Zr6CoAl2 (P-62m): calculated and measured properties

Lattice constant a
- calculated, DFT-PBEsol: 7.852 Å
- experiment: 7.93 Å (β1-K2UF6 type, X-ray powder diffraction)

Lattice constant c
- calculated, DFT-PBEsol: 3.285 Å
- experiment: 3.31 Å (β1-K2UF6 type, X-ray powder diffraction)

Density
- calculated, DFT-PBEsol: 6.24 g/cm³
- calculated, DFT-r2SCAN: 6.04 g/cm³
- experiment: 6.08 g/cm³ (β1-K2UF6 type, X-ray density, X-ray powder diffraction)